MACE-MPA-0 (machine-learned potential) gives a 2D sheet of LaOBiSeS (remark: doubtful: the cell and its end members may not have kept one structure) a mixing enthalpy ΔH_mix with respect to LaOBiS2 and LaOBiSe2 in the same 2D structure of -24.64 meV per atom.